Formula & Symmetry & Case & Method & Remark & Frequency below which phonons contribute 50% of κ_L [THz] & MFP at the 50% point of the phonon thermal conductivity accumulation function [nm] \\
\hline
GaAs & - & lithium in an interstitial position, defect charge +1, conc. 1E20 cm-3, temp. 300 K, relaxation-time approx., w/o free-carrier scattering & r2SCAN + T-matrix and Boltzmann transport & this method missed its lab check on dopants that give free carriers; the defect's scattering is probably a little low & 1.6 & 240 \\
AlN & - & manganese at the aluminum position, defect conc. 1E20/cm³, zero charge, 4 unpaired e⁻, temp. 300 K, relaxation-time approx. & r2SCAN + T-matrix and Boltzmann transport & this method missed its lab check; leaves out scattering by the defect's spin or reorientation & 3.3 & 320 \\
3C-SiC & F-43m & iron at the carbon position, charge state +2, 2 unpaired electrons, off-site Fe resembling a vacancy-interstitial pair, free-carrier scattering neglected, defect concentration 1 × 10²⁰ cm⁻³, 300 K, RTA & r2SCAN + T-matrix and Boltzmann transport & this method missed its lab check on dopants that give free carriers; the defect's scattering is probably a little low; leaves out scattering by the defect's spin or reorientation; may not be converged in the phonon mesh & 1.9 & 4400 \\
GaN & - & oxygen at the nitrogen position, defect charge +1, conc. 1E20 cm-3, temp. 300 K, relaxation-time approx., w/o free-carrier scattering & HSE06 (partly with r2SCAN force constants) + T-matrix and Boltzmann transport & the same calculation in r2SCAN missed its lab check on dopants that give free carriers; the defect's scattering is probably a little low & 2.7 & 610 \\